Q: What does r2SCAN + a Boltzmann size-effect model give for Nb5B6 in Cmmm (averaged over orientations, single crystal with fully diffuse surfaces, with the a axis shorter than b) (remark: not checked against measurements; its bulk resistivity comes from a calculation that missed its lab check)?
A: The resistivity of a 5 nm wide square wire at 295 K is 37.4 μΩ·cm, the resistivity of a 10 nm wide square wire at 295 K is 24.6 μΩ·cm, the resistivity of a 20 nm wide square wire at 295 K is 18.2 μΩ·cm and the resistivity of a 50 nm wide square wire at 295 K is 14.4 μΩ·cm.

Task: estimate the RPBE//rev-vdW-DF2 result for the reaction Ru(acac)3* + H* → Ru(acac)2* + Hacac* on Al/Ru-terminated RuAl(110) (Hacac: acetylacetone (enol), acac: acetylacetonate) (remark: this method puts whole depositions too far uphill).
Answer: ΔE_rxn (species adsorbed separately) 0.16 eV

Task: estimate the DD-PBE0 on HSE06 geometries result for a defect pair of Al-site Zn and Al-site Hf (Zn_Al–Hf_Al) in w-AlN (charge +1, spin 1/2, about Cs symmetry, nucleus: Al with 4 N at 1.89 to 1.90 Å, 2.89 Å from the atom with the most spin).
Answer: ²⁷Al quadrupolar coupling constant 1.42 MHz and net unpaired spin inside the atomic Voronoi polyhedron -0.003 electrons

Task: estimate the LAK on r2SCAN geometries result for an O atom (bonded to 3 Ga and 1 Zn; 2.65 Å from the defect) at an O vacancy holding two H (charge +2; as one H on metal and a hydroxyl; the missing O was bonded to 1 Ga and 3 Zn; nearest metals Zn at 1.8 Å, Zn at 1.9 Å, Ga at 2.2 Å, Zn at 2.9 Å and Ga at 3.3 Å) in In-Ga-Zn oxide (amorphous, 1:3:2 metal atomic ratio) (remark: such values missed their lab check; a learned potential made the glass).
Answer: C_Q(¹⁷O) 2.39 MHz

Q: What does HSE06 on r2SCAN geometries give for an In atom (bonded to 5 O at 2.04 to 2.25 Å) in In-Ga-Zn oxide (amorphous, 1:1:2 metal atomic ratio) (melt-quench model no. 8, without defects) (remark: such values missed their lab check, which had only other elements; a learned potential made the glass)?
A: The ¹¹⁵In nuclear quadrupole coupling constant (C_Q) is 152 MHz.

Task: estimate the rev-vdW-DF2 result for the band of the rock of CH3 bonded to N (mixed with the antisymmetric N-C stretch of CH3 bonded to N; the 2nd highest in wavenumber of 3 such; 8 modes per cell) at the reacting site before the step O-Mo(NMe2)3* → O-MoH(NMe2)2* + MeN=CH2 (earlier: Mo(NMe2)4 binds at O-H and loses NMe2 as HNMe2) on α-cristobalite SiO₂(101) surface with 4.9 single silanol groups per nm² (A_cell = 1.6 nm²) (remark: such values missed their lab check in r2SCAN+rVV10).
Answer: harmonic freq. (intensity-weighted avg.) 1030 cm⁻¹

Task: estimate the hybrid DFT (HSE06) result for Cr on Ti's site in anatase TiO2 in I41/amd (net spin 1 μB at charge +3 and 2 μB at charge +2) (remark: the same atoms are lower as another defect; the spin is unsure; such energies were too low in their lab check).
Answer: E_em^vert (e⁻ capture, initial q = +3) 1.82 eV

Q: What does DFT (r2SCAN) give for an O atom (bonded to 3 In and 1 Ga; 3.88 Å from the defect) at interstitial H (charge -1; as a hydroxyl; nearest metals Ga at 2.4 Å, In at 2.4 Å, In at 2.5 Å, In at 2.7 Å and In at 3.5 Å) in indium gallium oxide (amorphous, 3 In per 1 Ga) (remark: such values missed their lab check; a learned potential made the glass; metals trap two of the electrons, and in HSE06 such forms are almost never as stable as charge +1; includes a lasting rearrangement of the glass)?
A: The C_Q(¹⁷O) is -2.73 MHz and the η_Q is 0.68.

Q: What does PBEsol ΔSCF on r2SCAN+rVV10 geometries give for a surface Ge atom (bonded to O and 2 Ge, and to F of the adsorbate; 1.5 Å below the adsorbate-free surface's top heavy atom) beside reacted NF3 (split into F2N (on Ge) and F (on Ge)) on Ge(100)-(2×1), with one OH and one H on each dimer, and every OH on the same side of the row (coverage 0.78 per nm²) (remark: a 3p hole stands in for the 3d one; other products may be lower)?
A: The E_B(Ge 3d5/2) (adsorbate-free surface E_vac = 0, calibrated to one experimental line) is 34.86 eV and the Ge 3d5/2 relative binding energy (substrate line set to zero) is 0.99 eV.

Task: estimate the RPBE//rev-vdW-DF2 result for the reaction AlH2(Cp)* → AlH(Cp)* + H* on Al-terminated D023-ZrAl3(110) (remark: this method puts whole depositions too far uphill).
Answer: ΔE_rxn (species adsorbed separately) 0.17 eV

Q: What does ωB97X-D3(BJ) give for an intermediate of the gas-phase ligand exchange Ti(N(CH3)2)2Cl2 + BH3 → TiH(N(CH3)2)Cl2 + BH2N(CH3)2 (singlet state, after bond formation but before bond cleavage)?
A: The entropy minus the summed entropies of the isolated reactants, all at 1 bar and 298 K is -190.2 J/(mol K), the titanium–boron interatomic distance for the additional bond joining the reactants is 2.22 Å, the Ti–B Mayer BO (additional inter-reactant bond) is 0.40, the titanium–hydrogen interatomic distance for the additional bond joining the reactants is 2.02 Å, the Ti–H Mayer BO (additional inter-reactant bond) is 0.21 and the net Hirshfeld charge on the first reactant moiety is 0.14 e.

Q: What does DD-RSH-CAM give for B-site Pt (Pt_B) in zinc-blende BAs?
A: The ZPL of the conduction-band-to-defect transition (initial charge state +1) is 1.19 eV, the reorganization energy for electron capture by the q = +1 defect is 0.12 eV, the ⟨ħω⟩ (e⁻ capture, initial q = +1) is 50 meV, the lower limit of the Huang-Rhys parameter for electron capture at q = +1 is 2.3, the classical barrier for electron capture by multiphonon emission at a center of charge +1 is 2.44 eV and the vertical emission energy for radiative electron capture by the +1 state is 1.07 eV.

Q: What does LAK on r2SCAN geometries give for an O atom (bonded to 2 In, 1 Ga and 1 Zn; 3.94 Å from the defect) at interstitial H (charge +1; as a hydroxyl; nearest metals Zn at 2.4 Å, Ga at 2.5 Å, In at 2.6 Å, In at 2.8 Å and In at 2.9 Å) in In-Ga-Zn oxide (amorphous, 4:1:1 metal atomic ratio) (remark: such values missed their lab check; a learned potential made the glass)?
A: The C_Q(¹⁷O) is 2.86 MHz.

Task: estimate the r2SCAN on HSE06 geometries result for Si-site Ag (Ag_Si) in 4H-SiC (4H polytype, charge -2, spin 1/2, on the hexagonal site of Si, about C1 symmetry, nucleus: C with 4 Si at 1.87 to 1.90 Å, 2.91 Å from the atom with the most spin) (remark: in a test radical the isotropic part was over 25% off the all-electron value).
Answer: ¹³C isotropic hyperfine parameter a_iso 17.1 MHz and b(¹³C) (where A∥ = a + 2b) 5.91 MHz

Task: estimate the DFT (r2SCAN) result for polar Pca2₁ ZrO₂ with cation-site fractions of 6.25% Mg and 12.5% Nb (zero external stress, one Zr₂₆Nb₄Mg₂O₆₄ SQS supercell, one domain, index 1 for the long axis and 3 for the polar axis, pointing along P relative to fluorite) (remark: not checked against measurements).
Answer: elastic stiffness constant C44 78 GPa, elastic stiffness constant C55 70 GPa and elastic stiffness constant C66 108 GPa

Q: What does r2SCAN+rVV10//rev-vdW-DF2 give for solid C16H41N3Si3 (SMILES CC(C)N=C(N(C(C)C)[Si](C)(C)C)N([Si](C)(C)C)[Si](C)(C)C) (2 formula units per primitive cell of the P1̄ molecular crystal) (remark: the same calculation in rev-vdW-DF2 missed its lab check on differences between like compounds)?
A: The sublimation enthalpy ΔH_sub at 298 K is 112.1 kJ/mol.

Q: What does DFT (r2SCAN) give for O-site C (C_O) in HfO₂ in Pca2₁, #29 (on O bonded to 4 Hf at 2.18 Å on average, magnetization 0 μB per cell at charge +6 and 1 μB per cell at charge +5, not the lowest-energy form at charge +6) (remark: it has rearranged away from the named sites; one charge is never the lowest (negative U); an unsure charge correction; other motions may carry the capture; the carrier changes its orbital on the way; a lower structure may be missing; such barriers missed their lab check, and real ones can be far lower)?
A: The Marcus barrier for conduction-band electron capture by the +6 charge state is 0.48 eV.

Task: estimate the PBEsol + harmonic transition-state theory on rescaled r2SCAN geometries and vibrations result for Brᵢ diffusion in IrAl in Pm3̄m, #221 (remark: not checked against measurements; the real crystal is probably full of vacancies, unlike this ideal one; the small cell strains the interstitial, raising its energy; the small cell strains the saddle, raising its energy; the path seems to pass a lower site, so the real barrier is higher; most of the impurity would be trapped at vacancies, so a measured diffusivity would be lower).
Answer: log10 diffusivity (m²/s, T = 100 °C) -21.3, log10 diffusivity (m²/s, T = 400 °C) -15.1, log10 diffusivity (m²/s, T = 800 °C) -12.3, diffusion E_a (local Arrhenius slope, 400 °C) 1.03 eV and log₁₀[D₀/(m² s⁻¹)] at 400 °C -7.4

Task: estimate the DFT (r2SCAN) result for Mg on Ru's site in amorphous Ru50Ti50 (mean over sites) (remark: a learned potential made the glass).
Answer: atoms-in-molecules (AIM) charge on Mg 1.49 e, Mg Bader volume 5.6 Å^3, magnetic moment of the magnesium atom, m(Mg) 0 μ_B and shortest interatomic distance from Mg 2.57 Å

Q: What does ωB97X-D3(BJ) give for the transition state for gas-phase oxidative addition of SiH₂Cl₂ to IrCl(CO)₃ to give Ir(SiH₂Cl)Cl₂(CO)₃ (S = 0 pathway)?
A: The bond-breaking Si···Cl distance is 2.22 Å, the bond order (Mayer) of the Si–Cl bond undergoing cleavage is 0.86, the Ir-Si distance (forming bond) is 2.60 Å, the Mayer bond order of the developing iridium–silicon bond is 0.51, the Ir-Cl distance (forming bond) is 2.55 Å and the Mayer bond order of the developing iridium–chlorine bond is 0.30.

Q: What does RPBE//r2SCAN+rVV10 give for the reaction CH3* + H* → CH4(g) (recombinative desorption) at two bonded surface atoms (Ga-CH3 and P-H) on otherwise clean GaAs(110) (1.35 nm² cell) (remark: not checked against measurements)?
A: The overall reaction energy, products separated is -0.33 eV, the energy of reaction to the adsorbed products (desorption not included) is -0.20 eV and the desorption energy of the gas-phase product is -0.14 eV.

Task: estimate the optB88-vdW//rev-vdW-DF2 result for SiIOCH₃* → SiOCH₃* + I* on Si-terminated HfSi(210) (b < c < a) (remark: not checked against measurements).
Answer: ΔE_rxn (species adsorbed separately) -0.09 eV

Task: estimate the DFT (r2SCAN) result for La on Sn's site in Zn2SnO4 in P4122 (remark: this charge state isn't settled).
Answer: nearest-neighbour distance d_NN of La (neighbour: O), charge +1 2.27 Å and La displacement from the ideal lattice site, charge state +1 0.43 Å

Q: What does HSE06 ΔSCF on r2SCAN+rVV10 geometries give for an N atom (bonded to 2 C and Ta; one of 4 alike) of intact adsorbed Ta(NMe2)5 on Si(100)-(2×1), with one F on each dimer atom (coverage 0.85 per nm²) (remark: its lab check passed, but had no case like this; at best metastable, as a reacted form is lower)?
A: The E_B(N 1s) (adsorbate-free surface E_vac = 0, calibrated to one experimental line) is 403.82 eV.

Q: What does HSE06-D3(BJ)//r2SCAN+rVV10 give for the reaction Mg(dmae)* + Cl* → Mg vacancy + MgCl(dmae)(g) (dmae = 2-dimethylaminoethoxide) at a top Mg atom (originally bonded to 5 Cl) on (101̄4) MgCl₂ surface (A = 1.56 nm² per surface cell) (remark: not checked against measurements)?
A: The ΔE_des of the etch product is 4.10 eV.

Q: What does harmonic transition-state theory on r2SCAN+rVV10//rev-vdW-DF2 give for the reaction SiH3F* → SiH2F* + H* on Ni/Si-terminated NiSi(010) (axes b < a < c) (remark: the same calculation in rev-vdW-DF2 missed its lab check on barriers; a bond is so stretched that an adsorbate may be little more than its pieces; the barrier may be too low, as DFT didn't follow the whole path)?
A: The common logarithm of the rate constant of the back reaction in s⁻¹ per site, at 300 °C and unit coverages is 4.1.

Task: estimate the DFT (r2SCAN) result for an O atom (bonded to 2 In and 1 Ga at 1.82 to 2.10 Å) in In-Ga-Zn oxide (amorphous, 3:2:1 metal atomic ratio) (melt-quench model no. 7, without defects) (remark: such values missed their lab check; a learned potential made the glass).
Answer: C_Q(¹⁷O) 5.06 MHz and η_Q 0.36

Q: What does transition-state theory on PBEsol give for a single Pt adatom on Al(111) under 1.5% of biaxial tension (remark: not checked against measurements; the adatom is metastable, as it's lower once it enters or rearranges the surface; the prefactor is assumed, and may be tenfold off; only a scale, as the barrier is under 3 kT)?
A: The hopping rate per path in the easiest direction at 25 °C is 1.1e+12 s⁻¹, the hopping rate per path in the easiest direction at 100 °C is 2e+12 s⁻¹, the hopping rate per path in the easiest direction at 250 °C is 4.1e+12 s⁻¹ and the hopping rate per path in the easiest direction at 400 °C is 6.6e+12 s⁻¹.

Q: What does hybrid DFT (HSE06) give for interstitial Na near the interface of amorphous HfO2 on amorphous InGaZn4O7 (1.0 Å into the amorphous InGaZn4O7 from interface 2, bonded to 6 O + 1 Zn at charge +1) (remark: one site in one model; shallow levels aren't counted; includes a wider rearrangement of the stack; the defect moves or rebonds away from this site)?
A: The charge state stable throughout the band gap of amorphous InGaZn₄O₇ is 1 e.

Q: What does HSE06 on r2SCAN geometries give for a Zn atom (bonded to 4 O; 3.33 Å from the defect) at an O vacancy holding one H (charge -1; as H on metal; the missing O was bonded to 3 In and 1 Ga; nearest metals In at 2.0 Å, Ga at 2.1 Å, In at 2.2 Å, In at 2.2 Å and Zn at 3.3 Å) in In-Ga-Zn oxide (amorphous, 3:1:2 metal atomic ratio) (remark: such values missed their lab check; a learned potential made the glass; it may ionize in a larger cell; metals trap two of the electrons, and in HSE06 such forms are almost never as stable as charge +1)?
A: The C_Q(⁶⁷Zn) is 15.7 MHz.

Task: estimate the hybrid DFT (HSE06) result for a B-on-N antisite (B_N) in zinc-blende BN (charge +1, spin 1/2, about Cs symmetry, nucleus: B with 4 N at 1.55 to 1.57 Å, 4.0 Å from the atom with the most spin, mean of 2 alike) (remark: the ground state is unsure; in a test radical the isotropic part was over 25% off the all-electron value).
Answer: A(¹¹B) principal value (smallest in magnitude) 4.71 MHz, principal ¹¹B hyperfine coupling constant with the second-largest absolute value 5.03 MHz, boron-11 HFC principal value (largest in magnitude) 10.3 MHz and core-polarization contribution to the ¹¹B isotropic hyperfine coupling constant -1.38 MHz

Task: estimate the r2SCAN+rVV10 result for an adatom of Cr on free-standing monolayer 1T-HfS2.
Answer: favored charge state with the Fermi energy at the gap centre 1 e